Simulation summary

With r2SCAN+rVV10, we obtain for one Kr atom in amorphous Si4O5N2 (at one cell's lowest site, centred 3.17 Å from the nearest atom of the undisturbed glass, closest contact Kr to O 3.21 Å) (remark: not checked against measurements; a learned potential made the glass) a ΔE_sol (free gas → dissolved state, negative if exothermic) of -0.29 eV and a ΔZPE of dissolution of 0.01 eV. Calculations on an iron-for-copper substitution in Al2Cu in I4/mcm (rich limits from the elemental reference phases or the onset of spontaneous vacancy formation, neglecting secondary compound phases) with optB86b-vdW on r2SCAN geometries (remark: not checked against measurements) yield a heat of solution of bulk iron at the Cu-rich limit of -0.25 eV and a heat of solution of bulk iron at the Al-rich limit of -0.73 eV. Calculations on F trapped at a vacancy of N in Ti2N in P42/mnm (F next to 6 Ti, including the vacancy's formation, F taken from F2 gas, removed N referred to the pure element) with RPBE on rescaled r2SCAN geometries (remark: not checked against measurements) yield a solution energy without ZPE correction of 0.97 eV and an impurity solution energy after r2SCAN zero-point correction of 1.01 eV. Calculations on a cobalt-for-vanadium substitution in V2N in P-31m with optB86b-vdW on r2SCAN geometries (remark: not checked against measurements) yield an E_sol(Co), μ_Co = E_bulk(Co), μ_V = E_bulk(V) of 1.93 eV. With PBEsol on rescaled r2SCAN geometries, we obtain for C at a vacancy trap on the Ni sublattice of AlNi3 in Pm-3m (C with 5 Ni neighbors, incl. vacancy formation, μ_C from diamond, μ_Ni from pure Ni) (remark: not checked against measurements; run without spin, though r2SCAN would give the crystal moments) a solution energy without ZPE correction of 1.07 eV. With DFT (r2SCAN), we obtain for an Mg atom inserted into amorphous W2C (largest interstitial voids as initial sites, relaxed, arithmetic mean over sites) (remark: not checked against measurements; a learned potential made the glass) a dissolution energy relative to bulk Mg of 0.81 eV. With DFT (r2SCAN), we obtain for an Ru atom inserted into amorphous Cu50Zr50 (largest interstitial voids as initial sites, relaxed, arithmetic mean over sites) (remark: not checked against measurements; a learned potential made the glass) a dissolution energy relative to bulk Ru of -0.57 eV. With DD-PBE0 on r2SCAN geometries, we obtain for an extra Sn atom in amorphous sp²-bonded BN (q = 0, average of the lowest-energy sites of the cells) (remark: not checked against measurements; the glass is a bond-switching model; the guest binds to a flaw of the glass in some cells; an electronic state is unsure; the glass settled further in some cells) an E_sol vs. isolated Sn atom of -2.24 eV. With DFT (r2SCAN), we obtain for a germanium-for-aluminum substitution in AlRu in Pm-3m (rich limits from the elemental reference phases or the onset of spontaneous vacancy formation, neglecting secondary compound phases) (remark: not checked against measurements) a heat of solution of bulk germanium at the Ru-rich limit of -0.90 eV and a heat of solution of bulk germanium at the Al-rich limit of 0.53 eV. Calculations on one H2O molecule in amorphous InGaZnO4 (at one cell's lowest site, centred 2.01 Å from the nearest atom of the undisturbed glass, closest contact H to O 1.46 Å) with r2SCAN on r2SCAN+rVV10 geometries (remark: not checked against measurements; a learned potential made the glass; for the intact gas, which may also react with the glass) yield a ΔE_sol (free gas → dissolved state, negative if exothermic) of -0.14 eV. Calculations on one H2 molecule in TiSi2O6 in non-crystalline form (site of lowest insertion energy in one supercell, nearest atom of the unperturbed glass 3.13 Å from its center, tightest contact H–O 2.84 Å) with PBE0-D3(BJ) on r2SCAN+rVV10 geometries (remark: not checked against measurements; a learned potential made the glass) yield a ΔE_sol (free gas → dissolved state, negative if exothermic) of -0.17 eV. With DFT (r2SCAN), we obtain for the carbon interstitial in AlCo in Pm-3m (lowest-energy site, C coordinated by 2 Co and 4 Al, C from CH4 with H2 as by-product) (remark: not checked against measurements; run without spin, though r2SCAN would give the crystal moments) a solution energy without ZPE correction of 5.12 eV and an E_sol (with ZPE) of 4.59 eV. With PBEsol on rescaled r2SCAN geometries, we obtain for Ar at a vacancy trap on the Sc sublattice of ScAl3 in Pm-3m (12 Al neighboring Ar, counting the cost of forming the Sc vacancy, chemical potentials from gas-phase Ar and elemental Sc) (remark: not checked against measurements) a solution energy without ZPE correction of 5.87 eV and an impurity solution energy after r2SCAN zero-point correction of 5.91 eV. Calculations on an extra Zn atom in organosilicate glass (SiCOH) with CH2 as a quarter of its bridges (defect charge +1, EF at mid-gap, mean over cells (lowest-energy site in each)) with DFT (r2SCAN) (remark: not checked against measurements; the glass is a bond-switching model) yield a dissolution energy relative to bulk Zn of 2.74 eV and an E_sol vs. isolated Zn atom of 1.26 eV. Calculations on Ni on Ta's site in Ta4N3 in I4/mmm (an ordered alloy, the lowest of the inequivalent sites, rich limits set by the pure elements or spontaneous vacancies, ignoring other compounds) with DFT (r2SCAN) (remark: not checked against measurements) yield a heat of solution of bulk nickel at the Ta-rich limit of 1.02 eV and a heat of solution of bulk nickel at the N-rich limit of 0.73 eV. Calculations on N trapped at a vacancy of Si in TiSi2 in Fddd (N next to 1 Si and 3 Ti, including the vacancy's formation, N taken from NH3 with release of H2, removed Si referred to the pure element) with DFT (r2SCAN) (remark: not checked against measurements) yield a solution energy without ZPE correction of 2.89 eV and an E_sol (with ZPE) of 2.46 eV.